First-principles data

ClCs2F4O2Ta (space group Cmc21, no. 36) was studied in r²SCAN+rVV10, where its bulk modulus K equals 14 GPa. Within HSE, B6O (space group R-3m) is found to have a calculated minimum direct band gap of 2.81 eV. A neutral vacancy on the nitrogen sublattice (V_{N}) in Ho3N2 (space group P-3m1, no. 164) was studied in r²SCAN+D4 (remark: 4f moments left out), where its total magnetic moment change ΔM upon vacancy formation equals 0.00 μB. Within r²SCAN, a (1 0 1)-oriented AlOSnTi6 surface (space group Pmn21, no. 31) is found to have a surface formation energy of 1.74 J m⁻². a (1 1 4)-oriented O3SrTa surface (space group I4/mcm, no. 140) was studied in r²SCAN, where its surface formation energy equals 1.07 J m⁻². Within r²SCAN+D4, indium(I) selenide (In2Se) (space group P-3m1, no. 164) is found to have a magnetization M of 0.00 Bohr magnetons per atom. Within GGA-PBEsol, a (1 0 0)-oriented Al2MgNb surface (space group P4/mmm, no. 123) is found to have a surface formation energy of 1.44 J m⁻². Within r²SCAN, Al8B12Hf9 (space group P-3m1, no. 164) is found to have a cell volume per atom of 12.9 Å3/atom. Ba2CuO4Sc (space group P4/mmm, no. 123) was studied in HSE, where its heat of formation equals -2.65 eV per atom. Within r²SCAN+U, Fe2MgO3 (space group C2/c, no. 15) is found to have a cell volume per atom of 10.0 Å3/atom. Cr3Nb2Si (space group P63/mmc, no. 194) was studied in r²SCAN, where its modulus of rigidity (G) equals 128 GPa and its elastic modulus (E) equals 325 GPa. AlO4V2 (space group Fd-3m, no. 227) was studied in r²SCAN, where its modulus of rigidity (G) equals 91 GPa and its elastic modulus (E) equals 239 GPa. Al9LiMg2Sb8Te4 (space group I222, no. 23) was studied in r²SCAN+rVV10, where its magnetization M equals 0.00 Bohr magnetons per atom. a (3 1 0)-oriented Fe8Ga surface (space group C2/m, no. 12) was studied in r²SCAN, where its surface formation energy equals 2.36 J m⁻². Ni6TiZr (space group P63/mmc, no. 194) was studied in r²SCAN, from the Fermi surface, where its mean free-carrier plasma frequency ω_pl equals 2.44 eV. The (012) surface of Bi3V2Br4 (space group P-1) was studied in r²SCAN+rVV10 (remark: perhaps lowered by a distortion), where its surface formation energy equals 0.42 J m⁻².